Calculated properties

1. tetragonal B2PAs [P-4m2, no. 115], at 4 GPa: SOGGA11 (remark: doubtful) ⟨ε_∞⟩ 10.03, long-wavelength index of refraction (isotropic average) 3.167
2. SbInS3 [R3c]: DFT-r2SCAN ⟨ε_∞⟩ 8.623, long-wavelength index of refraction (isotropic average) 2.937
3. monoclinic NaAsS2 [Cc, no. 9]: r2SCAN+D3(BJ) ⟨ε_∞⟩ 5.085, long-wavelength index of refraction (isotropic average) 2.255
4. GaPOSe3 [P1]: DFT-r2SCAN ⟨ε_∞⟩ 5.285, long-wavelength index of refraction (isotropic average) 2.299